Calculated properties

thallium antimony telluride (R$\bar{3}$m, No. 166)
functional: r2SCANh
magnetic moment: 0.00 μB/atom

Y3GeSe2 (Immm)
functional: r2SCAN+rVV10
bulk modulus: 79 GPa

Cu$_{2}$HgSnTeS$_{3}$ (Cm, No. 8), neutral Cu monovacancy (VCu)
functional: r2SCAN meta-GGA
change of the net moment by a vacancy: 0.00 μB

Lu$_{4}$AlN$_{3}$ (P6$_{3}$/mmc, No. 194), (10$\bar{1}$3) surface plane
functional: r2SCAN meta-GGA
remark: perhaps lowered by a distortion
surface energy: 1.74 J/m2

Pb$_{16}$AuTi$_{15}$O$_{48}$ (I4mm, No. 107)
functional: HSE06 hybrid DFT
calculated band gap: 1.43 eV

ordered GaSb$_{0.25}$As$_{0.75}$ (P$\bar{4}$3m, No. 215)
functional: derived from HSE06, and from the study of doping limits (r2SCAN+rVV10, against HSE06's band edges)
span between the two doping limits: 2.20 eV

HoMgGe (P$\bar{6}$2m, No. 189)
functional: r2SCAN meta-GGA
formation energy: -0.66 eV/atom

Tb6C3Se2 (C2/m)
functional: r2SCAN meta-GGA
bulk modulus: 87 GPa

KCuSn3 (I4mm), (103) surface
functional: RPBE
remark: on the first side of (103), C next to Cu, H to Cu and Sn
energy of CH4's fragments side by side in RPBE: 1.37 eV

Ba$_{2}$ZnF$_{6}$ (I4/mmm, No. 139)
functional: HSE06 hybrid DFT
calculated band gap: 7.28 eV

Cu$_{9}$Al$_{27}$As$_{17}$NSe$_{18}$ (Pmm2, No. 25)
functional: HSEsol
magnetic moment: 0.00 μB/atom

Rh$_{7}$TaSe$_{36}$Cl$_{24}$ (P1, No. 1)
functional: r2SCAN+rVV10
volume: 26.4 Å³/atom